| formula | case | method | remark | result |
|---|---|---|---|---|
| Q³ α-cristobalite SiO2(101) surface (4.9 SiOH nm⁻²) | band of the Si-O stretch of OH bonded to Si and Ta (mixed with the Si-O stretch of OH bonded to Si; one mode per cell) at the reacting site before the step Ta-O-H* + HfCl4 → Ta-O-HfCl3* + HCl (earlier: TaCl5 binds at O-H and loses Cl as HCl, then H2O replaces the grafted group's Cl with OH, releasing HCl (four times)), 1.6 nm² cell | PBEsol | not checked against measurements | infrared intensity (per cell, field normal to the surface) 36 km/mol |
| pristine Ge(100) in the p(2×2) asymmetric-dimer structure | band of the skeletal bend at N bonded to two C, Ge and Hf (mixed with the Ge-N stretch of N bonded to two C, Ge and Hf; skeletal bend at Hf bonded to two Ge and three N; the 2nd highest in wavenumber of 3 such; 3 modes per cell) at the reacting site after the step Hf(NEtMe)4 → Hf(NEtMe)3* + NEtMe*, 1.3 nm² cell | PBEsol | not checked against measurements; another conformer than in r2SCAN+rVV10; the product may have lower forms; rough, from few k-points | infrared intensity (per cell, summed over both in-plane directions) 250 km/mol |
| Ir(111) with fcc-site O at one-quarter-monolayer coverage in a (2×2) arrangement | band of the bend of CH bonded to two C and Ir (mixed with the C-C stretch of CH bonded to two C and Ir; the highest in wavenumber of 6 such; one mode per cell) at the reacting site after the step RuCp2 → Ru(C5H5)* + C5H5*, 1.0 nm² cell | PBEsol | not checked against measurements; the product may have lower forms | infrared intensity (per cell, field normal to the surface) 0.1 km/mol |
| H-terminated Si(100)-(2×1) (one H per dimer atom) | band of the twist of CH2 bonded to two C (mixed with the rock of CH3 bonded to C; one mode per cell) at the reacting site after the step Si-H* + Ru(EtCp)(dmpd) → Si-Ru(EtCp)* + Hdmpd (dmpd = 2,4-dimethylpentadienyl), 1.2 nm² cell | PBEsol | not checked against measurements; the product may have lower forms | infrared intensity (per cell, field normal to the surface) 2.4 km/mol |
| bare Mo(110) surface | band of the rock of CH3 bonded to three Mo (mixed with the symmetric Mo-C stretch of CH3 bonded to three Mo; the lower in wavenumber of 2 such; one mode per cell) at the reacting site after the step GaMe3 → GaMe2* + Me*, 1.1 nm² cell | r2SCAN+rVV10 | not checked against measurements; the product may have lower forms | infrared intensity (per cell, field normal to the surface) 0.1 km/mol |
| bare Ru(0001) | band of the symmetric N-H stretch of NH2 bonded to two Ru (one mode per cell) at the reacting site after the step NH3 → NH2* + H* (NH3 dissociates at a bond to H), 1.0 nm² cell | r2SCAN+rVV10 | not checked against measurements; the product may have lower forms | infrared intensity (per cell, field normal to the surface) 1.5 km/mol |
| β-Si3N4(0001) with 6.0 NH2 and 6.0 NH per nm² | band of the Si-N stretch of NH2 bonded to Si (mixed with the motion of the slab's own bonds; 3 modes per cell) at the reacting site after the step N-H* + Hf(MeCp)2Me(OMe) → N-Hf(MeCp)2(OMe)* + CH4, 1.5 nm² cell | PBEsol | not checked against measurements; the product may have lower forms | infrared intensity (per cell, field normal to the surface) 4.7 km/mol |
| bare Cu(100) surface | band of the antisymmetric C-H stretch of CH3 bonded to N (2 modes per cell) at the reacting site after the step SiMe3(NMe2) → SiMe3* + NMe2*, 1.0 nm² cell | PBEsol | not checked against measurements; the product may have lower forms | infrared intensity (per cell, field normal to the surface) 1.4 km/mol |